Crystal, Symmetry, Case, Method, Defect formation energy [eV]
K₂IrF₆ (potassium hexafluoroiridate(IV)), P-3m1, "neutral helium in an interstitial position, relative to the pure elements, supercell of 27 atoms", SevenNet-0 (machine-learned potential), 0.0
WTi₂C₂Si, P3m1, "neutral vacant silicon site (next to 3 Ti and 3 W), relative to the pure elements, supercell of 48 atoms", DFT-PBEsol, 1.8